DFT results

crystal; symmetry; system; functional; remark; result; experiment
Cu3Al2GaSe6; C2; -; r²SCAN+D3(BJ)-ATM; -; hole mass (harmonic mean over directions) 0.466 m_e; -
NaBrF2; R-3m; under 10 GPa pressure; LDA; -; hole mass (harmonic mean over directions) 0.773 m_e; -
Na2CdCl4; C2/m; -; r2SCAN; doubtful; hole mass (harmonic mean over directions) 1.130 m_e; -
C4H12Br6O4Ta2; P-1; -4.5% biaxial strain in (001), no Poisson relaxation; rVV10; -; "hole mass (harmonic mean over directions) 2.198 m_e; energy relative to the unstrained cell 8.148 meV/atom; mean in-plane stress, positive in tension -2.367 GPa"; -
Ca3Y2MoO9; P-3m1; -; revTPSS; -; hole mass (harmonic mean over directions) 1.460 m_e; -
KBe4As3; P4/mmm; -; BEEF-vdW; -; "hole mass (harmonic mean over directions) 0.271 m_e; shear modulus (Hill average) 29.49 GPa; Young's modulus (Hill average) 73.17 GPa; elastic constant C11 137.5 GPa; elastic constant C12 4.85 GPa"; -
CdZn4Se5; I-4m2; at the lattice parameters of PbZn4Se5; PBEsol; -; hole mass (harmonic mean over directions) 0.168 m_e; -
NaLiV2Se3S; C2/m; -1.5% biaxial strain in the (001) plane; PBEsol; doubtful: the gap is so narrow that the bands may be inverted; hole mass (harmonic mean over directions) 1.151 m_e; -
elemental sulfur; C2/c; (100) biaxial strain, ε = +1.5%; r²SCAN+D3(BJ); -; "hole mass (harmonic mean over directions) 1.753 m_e; energy relative to the unstrained cell 0.304 meV/atom; mean in-plane stress, positive in tension 0.168 GPa"; -
MgAu2SiS2Se2; C2; -; MS0; doubtful; hole mass (harmonic mean over directions) 1.044 m_e; -
C26H26S2; P-1; -; rVV10; -; hole mass (harmonic mean over directions) 1.935 m_e; -
C22H14N2; P21/c; under 4 GPa pressure; non-SCC DFTB+LJ (tight binding); doubtful; hole mass (harmonic mean over directions) 8.589 m_e; -
C10H10O4Te2; P-1; under 1.5 GPa pressure; r²SCAN+D3(BJ); -; hole mass (harmonic mean over directions) 0.958 m_e; -
C2Br6Zn; P21/c; under 2 GPa pressure; rVV10; -; hole mass (harmonic mean over directions) 0.898 m_e; -
C8H6S2; P21/c; -; PBEsol+D3(BJ); -; hole mass (harmonic mean over directions) 5.016 m_e; -
zinc telluride; -; -; PBEsol+D3(BJ); -; hole mass (harmonic mean over directions) 0.191 m_e; hole mass 0.65 m_e (298 K)